1. tetragonal Sc2OsCu [P4/mmm]: PET-OMat-S (machine-learned potential) (remark: without LO-TO splitting) highest zone-center phonon 299 cm-1
2. monoclinic Ag2Au6GeSb [C2]: HISS volume 18.3 Å³/atom